First-principles data

[HSE06] GaAlIn4P2As4 [No. 8] (remark: doubtful: it includes the strain energy of another functional's geometry): energy of mixing from In2AlPAs2 and In2GaPAs2 in the P3m1 structure = 0.446 meV/atom